First-principles data

| Formula | Space group | Case | Theory | Result |
|---|---|---|---|---|
| barium rhodium gallium phosphide (BaRh2GaP) | No. 42 | - | PET-OMat-S (machine-learned potential) | maximum zone-centre phonon frequency ω_max of the modelled cell 355.3 1/cm |
| KNaLiVSe4 | No. 82 | - | r2SCAN meta-GGA | maximum zone-centre phonon frequency ω_max of the modelled cell 368.3 1/cm |
| CoCuSn2 intermetallic | No. 164 | - | MACE-MPA-0 (machine-learned potential) | maximum zone-centre phonon frequency ω_max of the modelled cell 209.4 1/cm |
| BrI | No. 63 | - | DFT-LDA | maximum zone-centre phonon frequency ω_max of the modelled cell 182.4 1/cm |
| copper mercury indium sulfide (CuHgInS3) | No. 1 | - | r2SCAN meta-GGA | maximum zone-centre phonon frequency ω_max of the modelled cell 322.2 1/cm |
| tetragonal WO3 | P4/ncc | -2% biaxial strain in the (001) plane | MACE-MPA-0 (machine-learned potential) | maximum zone-centre phonon frequency ω_max of the modelled cell 1039 1/cm; E_strain 5.861 meV/atom; mean in-plane stress σ∥ (positive = tensile) -3.589 GPa |
| ZnGa2Se3S | Cm | - | HSE06 hybrid DFT | maximum zone-centre phonon frequency ω_max of the modelled cell 327.9 1/cm; ΔE_mix vs. I-42m ZnGa2Se4 and I-42m ZnGa2S4 4.355 meV/atom |
| SnPbGe3Si3 | No. 6 | - | GFN1-xTB (tight binding) | maximum zone-centre phonon frequency ω_max of the modelled cell 327.3 1/cm |
| Ta5Mo intermetallic | No. 123 | - | MACE-MPA-0 (machine-learned potential) | maximum zone-centre phonon frequency ω_max of the modelled cell 203.5 1/cm |
| Hg4SSe3 | No. 6 | - | r2SCAN meta-GGA | maximum zone-centre phonon frequency ω_max of the modelled cell 242.4 1/cm |
| barium gallium selenide (BaGa2Se4) | No. 66 | - | r2SCAN meta-GGA | maximum zone-centre phonon frequency ω_max of the modelled cell 288.5 1/cm |
| K2LiScI5Br | No. 8 | - | GGA-PBEsol | maximum zone-centre phonon frequency ω_max of the modelled cell 243.3 1/cm; ΔE_mix vs. I4/m K2LiScBr6 and I4/m K2LiScI6 1.990 meV/atom |
| K2ThIBr5 | Cm | - | rVV10 | maximum zone-centre phonon frequency ω_max of the modelled cell 171.1 1/cm; ΔE_mix vs. P-31m K2ThI6 and P-31m K2ThBr6 0.403 meV/atom |
| Ga4SbAs3 | No. 8 | - | GGA-PBEsol | maximum zone-centre phonon frequency ω_max of the modelled cell 254.6 1/cm; ΔE_mix vs. P63mc GaAs and P63mc GaSb 25.61 meV/atom |
| Ag2O (silver oxide) | No. 136 | - | HISS | maximum zone-centre phonon frequency ω_max of the modelled cell 446.4 1/cm |
| gold silver indium antimonide (Au2Ag8InSb) | No. 12 | - | r2SCAN meta-GGA | maximum zone-centre phonon frequency ω_max of the modelled cell 153.3 1/cm |
| BaSrTiTe2Se2 | No. 4 | - | HSE06 hybrid DFT | maximum zone-centre phonon frequency ω_max of the modelled cell 371.9 1/cm |
| MgGaAlSeS2Te | No. 1 | - | HSE06 hybrid DFT | maximum zone-centre phonon frequency ω_max of the modelled cell 435.4 1/cm; ΔE_mix vs. P1 MgGaAlSe3Te and P1 MgGaAlS3Te 2.244 meV/atom |
| TlInSe | P21/m | - | r2SCAN meta-GGA | maximum zone-centre phonon frequency ω_max of the modelled cell 175.2 1/cm |
| SrAgGa3 intermetallic | No. 42 | - | MACE-MPA-0 (machine-learned potential) | maximum zone-centre phonon frequency ω_max of the modelled cell 181.7 1/cm |
| Sn5Ge4Si | No. 82 | - | HSE06 hybrid DFT | maximum zone-centre phonon frequency ω_max of the modelled cell 336.4 1/cm; ΔE_mix vs. I-4 Ge9Si and I-4 Sn9Si 33.35 meV/atom |
| TiZrS3Se | No. 6 | - | MACE-MPA-0+D3(BJ) (machine-learned potential) | maximum zone-centre phonon frequency ω_max of the modelled cell 335.3 1/cm |
| barium cobalt iridium oxide (BaCoIrO6) | No. 149 | - | HSE06 hybrid DFT | maximum zone-centre phonon frequency ω_max of the modelled cell 769.7 1/cm; ΔE_mix vs. P-31m BaIr2O6 and P-31m BaCo2O6 -97.83 meV/atom |
| LaPt3Al2 intermetallic | No. 191 | - | GGA-PBEsol | maximum zone-centre phonon frequency ω_max of the modelled cell 421.5 1/cm |